First-principles data

Formula & Symmetry & System & Method & Remark & Magnetic moment per atom [μ_B/atom] \\
\hline
BeCo & Pm-3m & (110) face, 10.9 Å thick film & rSCAN & - & 0.29 \\
Fe3NiAsP & Pmn2_1 & - & WC & - & 0.65 \\
MnFeGa2F10 & C2/m & - & hybrid DFT (HSE06) & - & 0.64 \\
MnCoB & Fmmm & - & revPBE & - & 0.71 \\
cubic Mn3Ga & Fm-3m & (110) surface, 4.0 Å film & DFT (PBEsol) & not the ground state; doubtful & 0.59 \\
MnFePdSi & F-43m & - & PW91 & - & 1.22 \\
CrOCl & Pmmn & sheet, 2-layer slab & vdW-DF-C09 & - & 1.00 \\
MnPS3 & - & sheet & DFT (PBEsol) & not the ground state & 0.91 \\
FeCo2Pt & C2/m & (010) surface, 7.7 Å film & DFT (LDA) & - & 1.63 \\
ilmenite (TiFeO3) & - & - & DFT (PBEsol) & - & 0.80 \\
Co3CuAg2Sn2 & Pmm2 & - & DFT (PBE) & - & 0.42 \\
Fe6AlAsN2 & I-42m & (100) face, 5.2 Å thick film & DFT (PBEsol) & - & 1.02 \\
Li2CuMo2O8 & P-1 & - & DFT (PBE) & - & 0.08 \\
CoPt2Ni3 & - & (100) film, about 13 Å thick (on the ordered crystal's own axes) & DFT (PBE) & - & 0.80 \\
IrCo & - & (001) film, about 9 Å thick ({311} on the underlying cubic axes), with Ru for the outermost Ir & DFT (PBEsol) & doubtful & 0.70 \\
VAu4 & I4/m & (110) face, 4.6 Å thick film & rSCAN & - & 0.53 \\
HfNbZrTiO8 & Pm & - & PBE+U & - & 0.08 \\
MnFe2CoNi2 & P2/m & (001) face, 18.3 Å thick film & WC & - & 2.01 \\
Sr3CdIrO6 & R-3c & - & DFT (PBE) & - & 0.09 \\
GdYGe2 & Amm2 & (010) face, 4.3 Å thick film & PBEsol+U & - & 2.03 \\
TaTiO4 & Cmmm & (010) face, 6.8 Å thick film & vdW-DF-C09 & - & 0.16 \\
CrZnTe2 & R-3m & (11-20) face, 3.9 Å thick film & DFT (LDA) & not the ground state & 1.00 \\
CrAlO2Cl2 & Pmm2 & - & hybrid DFT (HSE06) & - & 0.50 \\
VSSe & P6_3mc & - & DFT (LDA) & - & 0.19 \\